Simulation summary

DFT-r2SCAN predicts that Mg3Pd3Ga in R-3m has a stiffness coefficient c11 of 156 GPa, a stiffness coefficient c12 of 82.6 GPa, a stiffness coefficient c13 of 61.8 GPa, a stiffness coefficient c33 of 148 GPa, a stiffness coefficient c44 of 24.9 GPa and a stiffness coefficient c14 of 14.2 GPa.

r2SCAN+rVV10 gives monoclinic Tl₃Sr₂USe₆ in C2/m, monoclinic a stiffness coefficient c46 of 9.8 GPa.

r2SCAN+rVV10 gives triclinic C₁₆H₂₀Cl₂CuN₄O₁₀ in P1̄, triclinic a stiffness coefficient c45 of 0.0 GPa, a stiffness coefficient c46 of 0.0 GPa and a stiffness coefficient c56 of 0.9 GPa.

r2SCAN+U predicts that monoclinic Mn₅Ti₃O₁₆ in Cm, monoclinic has a stiffness coefficient c46 of 4.3 GPa.

DFT-r2SCAN gives rhombohedral Zr₃Co₈Ir in R3m, rhombohedral a stiffness coefficient c11 of 266 GPa, a stiffness coefficient c12 of 158 GPa, a stiffness coefficient c13 of 121 GPa, a stiffness coefficient c33 of 307 GPa, a stiffness coefficient c44 of 55.7 GPa and a stiffness coefficient c14 of -2.8 GPa.

DFT-r2SCAN gives monoclinic BaPd₂Sn₂ in C2/m, monoclinic (remark: elastically unstable) a stiffness coefficient c46 of 13.9 GPa.

r2SCAN+rVV10 predicts that monoclinic C₅H₄N₂O₅Pb in P2₁/c, monoclinic has a stiffness coefficient c44 of 7.6 GPa, a stiffness coefficient c55 of 10.3 GPa, a stiffness coefficient c66 of 27.7 GPa, a stiffness coefficient c15 of 13.0 GPa, a stiffness coefficient c25 of 9.2 GPa and a stiffness coefficient c35 of 1.2 GPa.

DFT-r2SCAN gives Ca2PtCuAl4 in Amm2 a stiffness coefficient c11 of 128 GPa, a stiffness coefficient c12 of 59.3 GPa, a stiffness coefficient c13 of 23.9 GPa, a stiffness coefficient c22 of 153 GPa, a stiffness coefficient c23 of 39.1 GPa and a stiffness coefficient c33 of 83.0 GPa.

DFT-r2SCAN predicts that tetragonal niobium(IV) oxide in I4₁/a, tetragonal has a stiffness coefficient c11 of 307 GPa, a stiffness coefficient c12 of 192 GPa, a stiffness coefficient c13 of 169 GPa, a stiffness coefficient c33 of 399 GPa, a stiffness coefficient c44 of 95.4 GPa and a stiffness coefficient c66 of 105 GPa.

DFT-r2SCAN gives Sc3MgCo in P21/m a stiffness coefficient c11 of 106 GPa, a stiffness coefficient c12 of 32.5 GPa, a stiffness coefficient c13 of 23.5 GPa, a stiffness coefficient c22 of 88.6 GPa, a stiffness coefficient c23 of 34.2 GPa and a stiffness coefficient c33 of 111 GPa.

DFT-r2SCAN predicts that tetragonal Zr₂PdH₂ in I4/mmm, tetragonal has a stiffness coefficient c11 of 156 GPa, a stiffness coefficient c12 of 117 GPa, a stiffness coefficient c13 of 135 GPa, a stiffness coefficient c33 of 198 GPa, a stiffness coefficient c44 of 54.4 GPa and a stiffness coefficient c66 of 16.0 GPa.

r2SCAN+rVV10 predicts that triclinic C₁₀H₈ClCuN₂S in P1̄, triclinic has a stiffness coefficient c45 of 2.4 GPa, a stiffness coefficient c46 of 0.4 GPa and a stiffness coefficient c56 of -0.3 GPa.